Calculations on a polar o-phase (Pca21) ZrO2 (100) film with 6 layers of metal ions and vacuum on both sides (polar axis c, 1×2 cell, bare, 1 Ba for Zr and 1 O vacancy per 51 Å² cell, dopants in the middle layers) with r²SCAN+rVV10 (remark: not checked against measurements) yield a solution energy (taking up rock-salt BaO and giving off monoclinic ZrO2) of 1.516 eV per Ba and a magnitude of the change on doping in the vacuum-level step of 0.82 eV.

Calculations on a free-standing (101) film of 6 cation layers cut from tetragonal (P42/nmc) Hf0.5Zr0.5O2 (indexed on a 3.6 × 3.6 × 5.2 Å cell, Hf and Zr in alternate planes, bare, doped with 1 Ba for Hf and 1 O vacancy per 45 Å² cell, dopants in the middle layers) with r²SCAN+rVV10 (remark: not checked against measurements; includes the doped film's leaving its phase) yield a solution energy (taking up rock-salt BaO and giving off monoclinic HfO2) of 0.300 eV per Ba and a magnitude of the change on doping in the vacuum-level step of 0.37 eV.

With LDA on r²SCAN+rVV10 geometries, we obtain for an isolated TiO2(101) slab of 6 cation layers cleaved from bulk anatase (I41/amd) ((2×1) surface supercell, unpassivated, 1 Ba_Ti + 1 V_O per 39 Å², dopants in the top cation layer) (remark: not checked against measurements) a solution energy (taking up rock-salt BaO and giving off rutile TiO2) of -0.556 eV per Ba and a change on doping in the vacuum-level step (face near the dopants minus far face) of -2.43 eV.